DFT results

At the r2SCAN+rVV10 level, the reaction O-H* + Zr(NEtMe)4 → O-Zr(NEtMe)3* + HNEtMe (first ligand exchange) on amorphous InGaZnO4 with a surface OH density of 6.9 nm⁻² (A_cell = 1.16 nm²) (remark: one patch of a glass that a learned potential made; the path is probably at a poor site) shows a length of the new Zr-O bond in the product of 2.09 Å.
According to BEEF-vdW on rev-vdW-DF2 geometries, an ordered monolayer of the carboxylic acid C7H6O2 (R-COOH → RCOO* + ½ H2, R = phenyl) on pristine Nb(110) (packing density 3.72 molecules/nm², 2 per supercell) (remark: not checked against measurements; a carboxylate has bent over, and binds through its carbon too) has a reaction energy per molecule (from the uncoated surface and the gas, negative if favourable) of -2.75 eV.
According to transition-state theory on r2SCAN+rVV10, the etch step (*N)SiF3 + HF(g) + H2O(g) → *NH + H2O(g) + SiF4(g) (HF breaking the last Si-N back bond, with H2O as the proton's relay; once the site has reacted with 2 HF) on amorphous Si3N4 with F and NH surface densities of 4.3 and 4.3 nm⁻², respectively (at the silicon atom originally bound to fluorine at 1.57, 1.57 and 1.58 Å and to nitrogen at 1.68 Å, with the 1.68 Å bond being cleaved, 1.16 nm² slab model) (remark: this method missed its lab check on barriers; a higher saddle may lie on the way; its edge-sharing tetrahedra may be unusually reactive; one patch of a glass that a learned potential made; one site of one small amorphous model; the reference surface relaxed to a lower form; the surface is metastable, as it has a lower form) has a log10 of the rate constant of crossing the barrier in s⁻¹ (from the adsorbed state, 25 °C) of -6.5, a log10 of the rate constant of crossing the barrier in s⁻¹ (from the adsorbed state, 250 °C) of 0.4 and a log10 of the rate constant of crossing the barrier in s⁻¹ (from the adsorbed state, 600 °C) of 4.1.
According to PBEsol (partly with r2SCAN force constants) + T-matrix and Boltzmann transport, S on O's site in beta-Ga2O3 [C2/m] (threefold (two octahedral Ga neighbors) O site, charge +2, S relaxed off the site, no free-carrier scattering, 1e20 defects/cm³) (remark: the same calculation in r2SCAN missed its lab check on dopants that give free carriers; the defect's scattering is probably a little low) has a mean phonon-defect scattering rate from the force-constant change alone (1.5 THz) of 5.3 ns⁻¹, a mean phonon-defect scattering rate from the force-constant change alone (2 THz) of 22 ns⁻¹, a mean phonon-defect scattering rate from the force-constant change alone (3 THz) of 92 ns⁻¹, a mean phonon-defect scattering rate from the force-constant change alone (4 THz) of 110 ns⁻¹ and a mean phonon-defect scattering rate from the force-constant change alone (6 THz) of 140 ns⁻¹.
According to HSE06 on r2SCAN geometries, a Zn atom (bonded to 3 O; 3.20 Å from the defect) at an O vacancy holding one H (charge -1; as H on metal; the missing O was bonded to 1 In and 3 Zn; nearest metals Zn at 1.9 Å, Zn at 2.1 Å, In at 2.3 Å, Zn at 2.4 Å and Zn at 2.8 Å) in amorphous In-Zn oxide (In:Zn = 1:2) (remark: such values missed their lab check; a learned potential made the glass; it may ionize in a larger cell; metals trap two of the electrons, and in HSE06 such forms are almost never as stable as charge +1) has a quadrupole coupling C_Q of ⁶⁷Zn of 52.2 MHz.
According to r2SCAN on HSE06 geometries, Mg on C's site next to Sn on C's site in C [Fd-3m] (charge -1, spin 1/2, about C1 symmetry, nucleus: C with 4 C at 1.51 to 1.55 Å, 2.26 Å from the atom with the most spin) has a net spin on the atom (in its Voronoi cell) of 0.021 electrons.
At the DFT (r2SCAN) level, rock salt-type GaN:Mg,Sn (8.33% Mg, 8.33% Sn, relative to all cations) (zero pressure, one Ga40Mg4Sn4N48 SQS) (remark: the same calculation in r2SCAN+rVV10 missed its lab check) shows an energy relative to the wurtzite phase of 764.2 meV per formula unit.
At the BEEF-vdW on rev-vdW-DF2 geometries level, an ordered monolayer of C6H6O (R-OH → RO* + H*, R = phenyl, H* on a surface anion) on bare La2O3(0001) in its hexagonal polymorph (packing density 3.74 molecules/nm², 2 per supercell) (remark: this kind of calculation missed its lab check; such changes were mostly too negative; includes a rearrangement of the surface) shows a change in work function on coating (the step in the vacuum level, with no band bending) of -0.60 eV.